| formula | space group | theory | film's extinction coefficient k at 365 nm | film's refractive index n at 365 nm |
|---|---|---|---|---|
| hexagonal Hf3W2Si3B | No. 193 | r²SCAN, with independent particles | 2.54 | 2.84 |